Calculated properties

1. Mg3MoO6 (space group R-3, rhombohedral), substitutional W on the Mo site (site 1 of 2), substitution level 1/4: GGA-PBEsol computed largest eigenvalue gap in the neighborhood of the Fermi level 2.571 eV, computed E_LUMO − E_HOMO 2.571 eV